Calculated properties

Task: estimate the r2SCAN result for the (110) face of LaSc₅Al₄ in No. 123 (film thickness 9.5 Å).
Answer: calculated band gap 0.00 eV